Ni₂CoTiSi₈ (space group Cmmm) | revPBE | density of states within about 0.4 eV of the Fermi level 0.375 states/eV per atom
SnCSi₆ (space group R3m), +1% equibiaxial strain in (0001) | PBE | energy relative to the unstrained cell 2.387 meV/atom | mean in-plane stress, positive in tension 2.022 GPa
Heusler Rh2MnSn (space group Fm-3m) | WC | net moment 1.18 μB/atom; vs measured: saturation moment per atom = 0.775 μB (L21, spontaneous magnetisation at 4.2 or 5 K)
VTaN₂ (space group Pmm2), uniaxial [100] strain of -1% | PBE (remark: without LO-TO splitting) | top optical phonon 630 cm-1